Simulation summary

ωB97M-V//r2SCAN+rVV10 run on fluorinated (-111)-oriented slab of monoclinic ZrO2 with 18.0 × 10¹⁴ fluorine atoms per cm², reaction Zr(OiPr)* + 3 F* → Zr vacancy + ZrF3(OiPr)(g) at a top Zr atom (originally bonded to 6 F; already out on the surface, 6.4 Å from its lattice site), reconstructed surface, 1.33 nm² cell (remark: not checked against measurements; includes a rearrangement of the surface; the surface has many rebuilt forms, and lower ones may exist; the surface is metastable, as it has a lower form) finished: desorption energy of the volatile etch product = 2.86 eV